Simulation summary

H* on Ir(211) with 5.5 pre-adsorbed H* per nm² (1.09 nm² cell) was studied in rev-vdW-DF2, where its shortest adsorbate-to-substrate H–Ir bond distance equals 1.75 Å.